Simulation summary

We ran HSE06 hybrid DFT on Ca$_{2}$V$_{2}$O$_{7}$ [P2$_{1}$/c] (temperature: 300) and found that its lattice thermal cond. κ$_{latt}$ ∥ c (T = 300 K, HSE06, Boltzmann eq.) is 1.98 W/m·K.

When Gd2CuTiO6 [P21/m] is calculated with r2SCAN, with HSE06's ε∞, the static dielectric constant κ is 34.5.

When zircon-type TaBO$_{4}$ (temperature: 300, grain: 20) is calculated with Boltzmann equation in PET-MAD, on a structure that the potential relaxed and DFT didn't, the mean lattice thermal conductivity κ$_{L}$ at 300 K (BTE, machine learning potential) is 40.44 W/m·K, the largest principal value of the lattice thermal conductivity tensor at 300 K (machine learning interatomic potential, phonon BTE) is 46.56 W/m·K, the lowest directional lattice thermal conductivity at 300 K from the Boltzmann transport equation with a machine-learning interatomic potential is 37.38 W/m·K, the max/min LTC anisotropy at 300 K (MLIP-BTE) is 1.25, the isotropic average of κ$_{l}$ at 300 K in the absence of isotopic disorder (MLFF-based Boltzmann transport calculation) is 40.59 W/m·K and the mean relative phonon linewidth at 300 K (BTE, machine-learning potential) is 0.69 %.

When ZrTc$_{2}$Zn [Fm$\bar{3}$m] is calculated with r2SCAN+rVV10, the net spin moment is 0.00 μ_B/atom.

We ran r2SCAN meta-GGA on GaScLaN3(310) [Cc, #9] and found that its surface energy σ is 1.31 J/m².

When RaCu2SnTe4 [P3121] is calculated with HSE06 hybrid DFT, the calculated minimum direct energy gap is 1.14 eV.

We ran r2SCAN meta-GGA on chalcopyrite ZnSnP2 [I-42d] and found that its mass per unit volume is 4.52 g/cm^3, its signed distance to the hull of all other phases (positive above) is -26 meV/atom and its cohesive energy is 3.15 eV atom⁻¹. Measurements on ZnSnP2 (I-42d) find a density of 4.527 g/cm³ (chalcopyrite, X-ray).

When CuIn$_{2}$PSe$_{2}$ [I$\bar{4}$m2] is calculated with r2SCAN meta-GGA, the shear modulus is 26 GPa and the Young's modulus of elasticity is 70 GPa.

When BeZn2GeP2Se2 [P-4m2] is calculated with HSE06 hybrid DFT, the calculated minimum direct energy gap is 1.69 eV.

We ran Boltzmann equation in r2SCAN on Ca6Sn2NH [Fm-3m] (temperature: 300) and found that its Tr(κ$_{L}$)/3 at 300 K from DFT (r2SCAN) and the Boltzmann transport equation is 3.79 W/m·K, its minimum over directions of the lattice thermal conductivity κ$_{l}$ at 300 K from r2SCAN Boltzmann transport is 3.79 W/m·K, its κ$_{ph}$ anisotropy ratio (max/min, 300 K, r2SCAN-BTE) is 1.00, its mean relative spectral width of the phonon modes at 300 K from Boltzmann transport theory at the r²SCAN level is 2.17 % and its Wigner coherence term as a fraction of the total lattice thermal conductivity at 300 K (r2SCAN, Boltzmann transport) is 5.75 %.

When SrNiAl2 [Cmcm] is calculated with r2SCAN meta-GGA, the proportion of the positive part of the thermal expansion coefficient α at 300 K cancelled by phonons with Grüneisen parameter γ < 0, from the r2SCAN functional is 0.00 % and the fully quasi-harmonic mean linear thermal expansivity at T = 300 K computed with r2SCAN is 13.8 ppm/°C.

When SbS [P-3m1] is calculated with Boltzmann transport in two models of scattering (r2SCAN's bands fitted to HSE06's, with spin-orbit coupling), the dual-sign Seebeck coefficient at 300 K is 0.0 uV/K.